Within WC, the (010) surface plane of tin germanide SnGe₅ in Imm2 (6.2 Å film with H-terminated surfaces) is found to have an EA of 3.59 eV. Within HSE06@PBE, the (11-20) surface of GaAlAs2 in P3m1 (8.0 Å film) is found to have an EA of 3.58 eV. Within LDA, Ag2 Bi1 Cs1 K3 Sb1 in Pm (remark: doubtful: it includes the strain energy of another functional's geometry) is found to have an E_form of -0.33 eV/atom. The (112̄0) surface plane of magnesium cadmium zinc oxide MgCd₂ZnO₄ in P3m1 (d_slab = 6.8 Å) was studied in LDA, where its EA equals 4.75 eV. Within PBEsol, the molybdenum titanium sulfide MoTi₃S₈ in Cmmm is found to have a density of states within about 0.4 eV of the Fermi energy of 0.505 states/eV per atom. Ru2CoPtAl4 in P4/mmm was studied in PET-OMat-S (machine-learned potential), where its bulk elastic modulus equals 185 GPa. Bi1 Na6 O8 Sb1 in P2 was studied in PBE (remark: doubtful), where its calculated band gap equals 1.20 eV. Within MACE-MPA-0 (machine-learned potential), the (0001) surface of In2O3 in P3121 (7.4 Å film) is found to have a surface energy γ of 1.16 J/m^2. the yttrium scandium aluminum nitride YSc₂AlN₄ in R3m was studied in MACE-MPA-0 (machine-learned potential), where its volume per atom equals 11.5 A^3/atom. intermetallic Pt₂Al₃ in P3̄m1 was studied in r²SCAN, where its lattice constant a equals 4.207 Å and its c equals 5.194 Å. In the lab, it shows a = 4.208, c = 5.172 Å (Ni2Al3 type). A neutral Se-site vacancy (site 3 of 3) in Cd2 S1 Se3 Zn2 in Pm (32-site supercell, all Δμ = 0 relative to the elemental phases) was studied in r²SCAN, where its E_f equals 3.54 eV. The (010) surface of TaNb in Cmmm (13.9 Å film) was studied in r²SCAN, where its work function equals 4.70 eV.